We ran DFT (PBEsol) on a (001) slab of PtS₂ (space group Fd3̄m) (d_slab = 10.0 Å) and found that its surface energy per unit area is 0.91 J/m². We ran hybrid DFT (HSE06) on AuCa₄Ga₃ (space group Pmm2) and found that its D(E) averaged from about 0.4 eV below to about 0.4 eV above EF is 0.499 states/eV per atom. We ran r2SCAN+rVV10 on Bi₂FeSc₃Zr₃ (space group P6̄2m) (remark: doubtful: the cells may differ in a second way, such as a distortion that only some of them made, so their differences needn't come from the stated change) and found that its D(E) averaged from about 0.4 eV below to about 0.4 eV above EF is 1.099 states/eV per atom. When a (010) slab of CMn₂ScSi₂Y (space group Cm) (d_slab = 3.7 Å) is calculated with PBEsol+DMFT, the theoretical bandgap is 0.00 eV. When a (110) film of EuIn4 (about 9 Å thick, with Tl for the outermost In) is calculated with HISS, the theoretical bandgap is 0.00 eV. We ran DFT (r2SCAN) on a (101) slab of B₂Mn₃ (space group P4/mbm) (d_slab = 3.8 Å) (remark: doubtful: it includes the strain energy of another functional's geometry) and found that its surface energy per unit area is 3.09 J/m². When a neutral Y monovacancy (14-fold site) in RuY₈ (space group P6̄2m) (27-atom simulation cell) is calculated with DFT (PBEsol), the D(E) averaged from about 0.4 eV below to about 0.4 eV above EF is 1.271 states/eV per atom. When Br₂Cl₄PdTl₂ (space group I4/mmm) is calculated with PET-MAD-S 1.6 (machine-learned potential), the formation energy is -0.89 eV/atom. When the (010) surface of Ca3Zn (space group Pnma) (5.0 Å film) is calculated with DFT (PBEsol), the surface energy per unit area is 0.57 J/m². When a (100) slab of AlGaIn₂Te₄ (space group I4̄2m) (d_slab = 12.4 Å) is calculated with N12, the theoretical bandgap is 0.26 eV. When a (010) slab of Cd₂MgS₅Zn₂ (space group Cm) (d_slab = 5.9 Å) is calculated with DFT (r2SCAN), the ionization potential is 6.23 eV. We ran DFT (r2SCAN) on Ag₈Y₃ (space group C2/m) and found that its theoretical bandgap is 0.00 eV. When Y4Hf2As3P3 (space group Cm) is calculated with PET-OMat-S (machine-learned potential), the Voigt–Reuss–Hill shear modulus is 60.82 GPa, the Young's modulus (Voigt–Reuss–Hill average) is 150.4 GPa, the maximum zone-centre phonon frequency ω_max of the modelled cell is 306.9 cm^-1, the excess enthalpy over a mechanical mixture of P3̄m1 Y₂HfP₃ and P3̄m1 Y₂HfAs₃ is 8.397 meV atom⁻¹, the Poisson's ratio νH in the Hill approximation is 0.236 and the isotropic aggregate VP is 5.196 km/s. We ran hybrid DFT (HSE06) on Sc substituting for Y in Y2ZrN3 (space group I4/mmm) (1 in 10) and found that its D(E) averaged from about 0.4 eV below to about 0.4 eV above EF is 0.156 states/eV per atom. When a (100) slab of CaGaSiZn₂ (space group I4̄m2) (d_slab = 6.0 Å) is calculated with HSEsol, the work function is 3.97 eV. When substitutional W on the Nb site in NbRh (space group P4/mmm) (25% W doping) is calculated with LDA (VWN)+SOC, the D(E) averaged from about 0.4 eV below to about 0.4 eV above EF is 0.808 states/eV per atom. When a (101̄0) slab of AcHO (space group R3̄m) (d_slab = 4.8 Å) is calculated with DFT (PBEsol), the theoretical Eg (direct) is 1.583 eV. We ran DFT (r2SCAN) on a (100) slab of CMn₂Sc₂Si₂ (space group I4/mmm) (d_slab = 7.5 Å) and found that its surface energy per unit area is 1.63 J/m². We ran DFT (r2SCAN) on Cd substituting for In (site 2 of 2) in KScIn2Br6 (space group R3) (1 in 6) and found that its lattice parameter a is 7.837 Å, its c lattice constant is 19.99 Å, its average distance from the dopant site to its 6 nearest neighbors is 3.132 Å and its change in average atomic volume is -0.926 %. We ran DFT (r2SCAN) on substitutional N on the O site (site 4 of 8) in CdGeO₄Zn (space group Cm) (4.17% N doping) and found that its total spin magnetic moment of the cell is 1 μ_B and its highest spin moment of any atom is 0.571 μ_B. When a (001) slab of MoRuV (space group P4/nmm) (d_slab = 9.2 Å) is calculated with DFT (r2SCAN), the average nearest-neighbour interatomic distance is 2.529 Å, the slab thickness d between the centres of the outermost atoms is 7.268 Å and the minimum interatomic distance is 2.474 Å. We ran DFT (r2SCAN) on Al₃InN₈Si₂Zn₂ (space group C2) and found that its me* is 0.30 mₑ. When neutral Zn on the Cu site in AlBaCuZn (space group R3m) (32 atoms per supercell, pure elements as reference) is calculated with MACE-MPA-0 (machine-learned potential), the energy of formation is 0.08 eV. We ran MACE-MPA-0 (machine-learned potential) on Sr3Al2SnO9 (space group P-3m1) and found that its Voigt–Reuss–Hill shear modulus is 72.86 GPa, its Young's modulus (Voigt–Reuss–Hill average) is 188.7 GPa, its elastic stiffness coefficient c11 is 255.0 GPa, its elastic stiffness coefficient c12 is 107.6 GPa, its elastic stiffness coefficient c13 is 104.3 GPa and its elastic stiffness coefficient c33 is 237.1 GPa. We ran r2SCAN+D4 on Ga₂Se₅ (space group C2/m) and found that its direction-averaged hole mass mh (harmonic mean) is 0.744 mₑ. When a (100)-oriented film of HfNbPd (roughly 8 angstroms thick, using the ordered phase's crystallographic axes, outermost palladium atoms replaced by nickel) is calculated with DFT (r2SCAN), the work function is 3.55 eV. We ran hybrid DFT (HSE06) on a (110) slab of Rh₃Sb₄Sr₂ (space group Fmmm) (d_slab = 10.3 Å) (remark: doubtful: it includes the strain energy of another functional's geometry) and found that its surface energy per unit area is 0.85 J/m². We ran r2SCAN+SOC on a (110) slab of AgCa₄CuN₂ (space group Amm2) (d_slab = 7.1 Å) (remark: doubtful: it includes the strain energy of another functional's geometry) and found that its surface energy per unit area is 1.17 J/m². We ran DFT (PBEsol) on Co₄CuNiPt₄ (space group Cm) and found that its D(E) averaged from about 0.4 eV below to about 0.4 eV above EF is 1.082 states/eV per atom, its degree of spin polarisation around EF is -53.99 %, its highest spin moment of any atom is 1.916 μ_B and its excess enthalpy over a mechanical mixture of Cm Co₄Ni₅Cu and Cm Co₄Pt₅Cu is -12.63 meV atom⁻¹. When a (100) slab of PdTa₃ (space group Cmmm) (d_slab = 3.4 Å) is calculated with hybrid DFT (HSE06) (remark: doubtful: it includes the strain energy of another functional's geometry), the surface energy per unit area is 2.69 J/m². When the (100) surface of ScFeSi (space group I4/mmm) (3.8 Å film) is calculated with HISS, the theoretical bandgap is 0.00 eV. We ran r2SCAN-L on SnW₃ (space group Pm3̄n) and found that its D(E) averaged from about 0.4 eV below to about 0.4 eV above EF is 0.532 states/eV per atom.